We ran DFT (r2SCAN) on TiPb3O5 in P21 and found that its electronic permittivity by r2SCAN is 5.03.
When NbAgCs2S4 in Fddd is calculated with DFT (r2SCAN), the electronic permittivity by r2SCAN is 3.93.
We ran DFT (r2SCAN) on ilmenite-type magnesium metastannate and found that its electronic permittivity by r2SCAN is 3.56.
We ran DFT (r2SCAN) on CsLi2PSe4 in I-42m and found that its electronic permittivity by r2SCAN is 4.44.
We ran DFT (r2SCAN) on K6Si2O7 in P21/c and found that its electronic permittivity by r2SCAN is 2.44.
We ran DFT (r2SCAN) on AgGaTe2 in I-42d and found that its electronic permittivity by r2SCAN is 9.99. Experiment gives AgGaTe2 (I-42d) an electronic permittivity of 11 (chalcopyrite, along c).
We ran DFT (r2SCAN) on Cu2CdGeSe2S2 in C2 and found that its electronic permittivity by r2SCAN is 9.25.
We ran DFT (r2SCAN) on GaZn2NaTe4 in I-42m and found that its electronic permittivity by r2SCAN is 7.19.
We ran DFT (r2SCAN) on BeAg2SiS4 in I-4 and found that its electronic permittivity by r2SCAN is 5.86.
We ran DFT (r2SCAN) on SnGa2MgN4 in I-42m and found that its electronic permittivity by r2SCAN is 5.74.
When CNS2F5 in P-1 is calculated with DFT (r2SCAN), the electronic permittivity by r2SCAN is 2.36.
We ran DFT (r2SCAN) on ordered AlSb0.25As0.75 in P-43m and found that its electronic permittivity by r2SCAN is 8.80.
We ran DFT (r2SCAN) on sodium triphosphate in C2/c and found that its electronic permittivity by r2SCAN is 2.25.
When In26TlP27 in F-43m is calculated with DFT (r2SCAN), the electronic permittivity by r2SCAN is 9.84.
We ran DFT (r2SCAN) on MgCdS2 in I-42d and found that its electronic permittivity by r2SCAN is 4.50.
When silver(I) tricyanomethanide in Ima2 is calculated with DFT (r2SCAN), the electronic permittivity by r2SCAN is 3.38.